Simulation summary

Task: estimate the DFT-r2SCAN result for Sn on In's site at the P core of the 90° Shockley partial in InP [F-43m] (Burgers vector 1/6⟨112⟩, line along ⟨110⟩, glide plane (111), core structure: glide set, with the double-period reconstruction, one defect per 16.7 Å of line).
Answer: d_NN(Sn) at the dislocation core, q = +1 2.50 Å, Loewdin partial charge of the tin atom at the dislocation core, for overall defect charge +1 0.60 e, lowest-energy site to core center distance (q = +1) 6.5 Å and excess Voronoi volume of its most stable site in the clean dislocation core, for charge state +1 -3.4 %